crystal  symmetry  case  method  remark  surface energy [J/m²]
Sr2MgSb2(100) surface  #36  9.5 Å film  SevenNet-0 (machine-learned potential)  -  0.56
Mg2Pd4Sn3(001) surface  #12  9.1 Å film  r2SCAN+SOC  doubtful: it includes the strain energy of another functional's geometry  0.83
ordered Hg0.5Zn0.5Se0.5Te0.5(100) surface  #31  8.5 Å film  Stillinger-Weber (force field)  -  0.59
BaSrCuGe(11-20) surface  #160  4.3 Å film  DFT-LDA  doubtful: it includes the strain energy of another functional's geometry  0.64
Pd3Au3Cu2  Immm  (100) surface, 3.9 Å film  vdW-DF3-opt2  doubtful: it includes the strain energy of another functional's geometry  1.72
Cu2Al(001) surface  #63  4.2 Å film  EAM (force field)  -  1.18
PtCu5  P2/m  (001) surface, 6.2 Å film  PET-OMAD-S (machine-learned potential)  -  1.78
Lu3Ru2Ge3  Cmcm  (110) surface, 7.8 Å film  PET-OMAD-S (machine-learned potential)  -  1.65
BaMg2AgSi  I4mm  (100) surface, 9.1 Å film  HSEsol  doubtful: it includes the strain energy of another functional's geometry  0.86
KInTe2  I4/mcm  (100) surface, 8.6 Å film  PBEsol+D3  doubtful: it includes the strain energy of another functional's geometry  0.38
LiCrSe2(11-20) surface  #166  14.6 Å film  DFT (PBEsol)  -  0.87
SrMgZn2Ge2(11-20) surface  #164  4.3 Å film  r2SCAN+SOC  doubtful: it includes the strain energy of another functional's geometry  0.77
Hf5C4N(001) surface  #87  4.6 Å film  r2SCAN+SOC  doubtful: it includes the strain energy of another functional's geometry  1.99
PtSeTe(010) surface  #11  5.9 Å film  mBEEF  doubtful: it includes the strain energy of another functional's geometry  0.77
TiCrAlC(11-20) surface  #187  5.8 Å film  r2SCAN meta-GGA  -  2.52
La2PdCu(010) surface  #38  7.9 Å film  DFT (PBEsol)  -  1.05
Pt2ZnGe2(0001) surface  #164  10.3 Å film  r2SCAN+SOC  -  0.53
LaCoPoO6  P312  (11-20) surface, 5.2 Å film  PBEsol+SOC  -  0.65
YAu4(001) surface  #12  9.4 Å film  r2SCAN+SOC  doubtful: it includes the strain energy of another functional's geometry  1.18
La3Pt2NiIn3(10-10) surface  #189  19.7 Å film  HISS  doubtful: it includes the strain energy of another functional's geometry  1.21
ZnHfN2(11-20) surface  #156  9.7 Å film  r2SCAN+rVV10  -  1.96
Ti3Ir2NiGa3  P-62m  (10-10) surface, 6.1 Å film  DFT (PBEsol)  -  2.57
CsZnInP2  C2/m  (110) surface, 11.9 Å film  r2SCAN meta-GGA  -  0.50
ZrVSe4  P21  (001) surface, 13.1 Å film  r2SCAN meta-GGA  doubtful: it includes the strain energy of another functional's geometry  0.91